Computed values

With r2SCAN meta-GGA, we obtain for the scandium rhodium silicide ScRh₃Si₂ (Imma) a PDOS(EF) of scandium 3d orbitals per eV per atom of Sc of 0.34, a PDOS(EF) of rhodium 4d orbitals per eV per atom of Rh of 0.13 and a PDOS(EF) of silicon 3p orbitals per eV per atom of Si of 0.10. With r2SCAN meta-GGA, we obtain for Ag8In2Ga (C2/m) a second-order elastic constant C46 of -2.4 GPa. With HSE06 hybrid DFT, we obtain for ordered Rb₀.₅Li₀.₅NdS₂ (Cmcm) (remark: 4f levels left out) a calculated minimum vertical gap between the valence and conduction bands of 2.67 eV. With r2SCAN meta-GGA, we obtain for the zirconium bismuth phosphide Zr₆Bi₂P (P6̄2m) a DOS at the Fermi level (SOC included) of 0.70 per eV per atom. Calculations on Mg3O(OH)4 (P-3m1) with r²SCAN+rVV10 yield a calculated minimum vertical gap between the valence and conduction bands of 4.75 eV. Calculations on Sr₂NdCu₂NbO₈ (I4/mcm) with r2SCAN meta-GGA yield a mean atomic spin moment of copper including its induced spin density of 0.63 μB. Calculations on La2Ag2In3 (Cmcm) with r2SCAN meta-GGA yield a width of the photon-energy range with hyperbolic dispersion of 0.00 eV and an average interband ε₂ between 800 and 2500 nm of 29. With r2SCAN meta-GGA, we obtain for sodium orthoplumbate (Na₄PbO₄) (P1̄) a modulus of rigidity of 22.6 GPa, an E-modulus of 59.0 GPa, a Poisson ratio of 0.30, a calculated density of 4.34 g/cm3, an inverse volume compressibility of 49.5 GPa and an elastic anisotropy index Aᵁ of 0.31. Calculations on the cesium silver hafnium sulfide CsAgHfS₃ (P2₁/m) with r²SCAN+rVV10 yield an electron band mass of 0.84 m₀. With r²SCAN+rVV10, we obtain for the yttrium ruthenium telluride Y₄RuTe₃ (Cmmm) a Re(ε) at 633 nm of 13 and an absorptive part ε2 of the complex permittivity for 633 nm light of 8.5. Calculations on intermetallic Ti₃NbGa (P2₁/m) with r2SCAN meta-GGA yield an occupation n_3d per Ti atom of 2.9, a DOS-weighted average of E − EF over occupied Ti 3d states of -1.27 eV, an occupation n_4d per Nb atom of 4.4, a DOS-weighted average of E − EF over occupied Nb 4d states of -1.60 eV, an occupation n_4s per Ga atom of 1.2 and a DOS-weighted average of E − EF over occupied Ga 4s states of -6.87 eV. Calculations on Y₃PS₂ (Immm) with r2SCAN meta-GGA yield a formation energy of -2.19 eV atom⁻¹. Calculations on EuCd2Sb2 (P-3m1) with r²SCAN+rVV10 yield a CIELAB lightness L* of 73, an a* of -2, a CIE 1976 b* coordinate of -2 and a C* (CIELAB color) of 3. With r2SCAN meta-GGA, we obtain for intermetallic LaMg₂Al (Cmcm) a mean net atomic charge of La from Bader analysis of 1.08 e and a mean net atomic charge of Al from Bader analysis of -2.80 e. Calculations on Bi12GaO20 (I23) with r2SCAN meta-GGA yield a Fermi-level density of states of 0.38 per eV per atom. Calculations on CdVO₃F (P2₁/m) with r2SCAN meta-GGA yield an occupation n_4d per Cd atom of 9.9, a Cd 4d-band center vs. VBM (occupied states) of -5.88 eV, an occupation n_3d per V atom of 2.9, a V 3d-band center vs. VBM (occupied states) of -3.13 eV, an occupation n_2p per O atom of 4.8 and an O 2p-band center vs. VBM (occupied states) of -2.15 eV. Calculations on the sodium rhodium fluoride Na₆RhF₁₂ (P1̄) with r2SCAN meta-GGA yield an average Bader volume of Na of 8.5 Å3, an average Bader volume of Rh of 9.8 Å3 and an average Bader volume of F of 16.7 Å3. With r²SCAN+U, we obtain for Ta₃W(PO₄)₆ (R3) a mean atomic spin moment of tungsten including its induced spin density of 3 μB. With r2SCAN meta-GGA, we obtain for barium iridate (BaIrO₃) (P6₃/mmc) an occupation n_5p per Ba atom of 5.9, a DOS-weighted average of E − EF over occupied Ba 5p states of -12.45 eV, an occupation n_5d per Ir atom of 6.7, a DOS-weighted average of E − EF over occupied Ir 5d states of -4.00 eV, an occupation n_2p per O atom of 4.9 and a DOS-weighted average of E − EF over occupied O 2p states of -4.13 eV. Calculations on Ba2AgBi (P4/mmm) with r²SCAN+rVV10 yield a nearest-neighbour bond length d(Ba–Ag) of 3.62 Å and a nearest-neighbour bond length d(Ba–Bi) of 3.62 Å. With HSE06 hybrid DFT, we obtain for AgGa5Se4S4 (P-42m) a calculated E_gap of 1.49 eV. Calculations on the magnesium zirconium tungsten oxide MgZrWO₆ (P4₂nm) with r2SCAN meta-GGA yield a mean net atomic charge of Mg from Bader analysis of 1.77 e, a mean net atomic charge of Zr from Bader analysis of 2.71 e, a mean net atomic charge of W from Bader analysis of 3.20 e and a mean net atomic charge of O from Bader analysis of -1.28 e. With r²SCAN shifted to the HSE06 gap, we obtain for lithium orthotantalate (Li₃TaO₄) (P2/c) an absorption threshold for vertical transitions at α = 1 μm⁻¹ of 6.35 eV, a calculated absorption onset relative to the band gap of 0.12 eV, an absorption threshold for vertical transitions at α = 10 μm⁻¹ of 6.60 eV, an α_dir(589 nm) of 0.00 per μm and a limiting efficiency of a 0.5-micrometre-thick solar cell based on the direct absorption spectrum of 0.0 %. With r2SCAN meta-GGA, we obtain for intermetallic LiMgPdSn (F4̄3m) a Re(ε) at 633 nm of 0.03 and an absorptive part ε2 of the complex permittivity for 633 nm light of 1.2.